Task: estimate the r2SCAN result for Ga1 Nb1 Rh2 (No. 225).
Answer: net moment 0.28 μB/atom

Q: What does r2SCAN give for As4 O1 S1 Sn6 (No. 6)?
A: The net moment is 0.00 μB/atom.

Task: estimate the r2SCAN result for N14 Nb11 (No. 146).
Answer: net moment 0.00 μB/atom

Q: What does r2SCAN give for Al2Mo3N6 (P63/mcm)?
A: The net moment is 0.00 μB/atom.